DFT results

At the PBEsol+D3(BJ) level, In3Al3SbP5 [#8] (remark: doubtful: it includes the strain energy of another functional's geometry) shows an enthalpy of mixing ΔH_mix from the R3m end members InAlSb2 and InAlP2 of 9.154 meV/atom. According to DFT-r2SCAN, Hf2Ti2NbC3N2 [Imm2] has an E_f of -1.3 eV per atom.